First-principles data

With DD-r2SCAN, we obtain for the Ni-B pair (Ni_i–B_Si) in diamond cubic Si (in its lowest form at each charge) a relaxation volume of the defect with charge 0 of -12.8 Å^3, a lower bound over defect orientations of the formation energy change per unit tensile biaxial strain in the (001) plane, defect charge 0 of 66 meV/%, a maximum dE_f/dε over defect orientations for biaxial tensile strain in the (001) plane, charge state 0 of 117 meV/%, a minimum ∂E_form/∂ε over orientations, uniaxial tension along [110] with lateral relaxation, charge state 0 of 23 meV/% and a dE_f/dε for uniaxial stress ∥ [110] (ε > 0 in tension, q = 0, max. over orientations) of 59 meV/%.
With ωB97X-D3(BJ), we obtain for gaseous Ir(OH)⁺ (quartet, cation of: hydroxoiridium) an iridium–oxygen distance of 1.832 Å.
With r2SCAN, we obtain for In2NiY [Cmcm] (r2SCAN structure, axes a < c < b) a ballistic-limit conductance per cross-sectional area, current crossing the (001) plane of 0.316 ×10¹⁵ S/m², a ballistic-limit conductance per cross-sectional area, current crossing the (100) plane of 0.462 ×10¹⁵ S/m², a ballistic-limit conductance per cross-sectional area, current crossing the (010) plane of 0.322 ×10¹⁵ S/m², a ballistic-limit conductance per cross-sectional area, current crossing the (110) plane of 0.451 ×10¹⁵ S/m², a ballistic-limit conductance per cross-sectional area, current crossing the (101) plane of 0.433 ×10¹⁵ S/m² and a ballistic-limit conductance per cross-sectional area, current crossing the (011) plane of 0.350 ×10¹⁵ S/m².
Calculations on a Ru atom (in a molecule with no bond to the surface; bonded to 7 C) of intact adsorbed tricarbonyl(1,3-cyclohexadiene)ruthenium on amorphous SiO2 with 4.1 OH groups/nm² (coverage 0.69 per nm²) with PBEsol ΔSCF on r2SCAN+rVV10 geometries (remark: its lab check passed, but had no case like this; one small patch, and a learned potential made the glass; the surface is metastable, as it has a lower form; its calibration, in a metal, may not carry over; less sure for a transition metal in a compound) yield a binding energy Eb of the ruthenium 3d5/2 level with respect to the vacuum level of the surface without adsorbates (calibrated to one measured line) of 286.90 eV.